According to DFT (r2SCAN), FeNi14Si [P4/mmm, tetragonal] has an average Bader volume per Fe atom of 9.9 Å^3, an average Bader volume per Ni atom of 10.6 Å^3 and an average Bader volume per Si atom of 11.0 Å^3.
At the DFT (r2SCAN) level, CaAl2O4 (monocalcium aluminate) [P2_1/m, monoclinic] shows a bulk modulus K of 169 GPa.